According to r2SCAN-D4//ωB97X-D3(BJ), the gas-phase ion-pair formation e⁻ + ReO3(OMe) → ReO3⁻ + OCH3⁺ (rearranged) + e⁻ (remark: not checked against measurements) has a 0 K thermochemical threshold energy of 8.44 eV.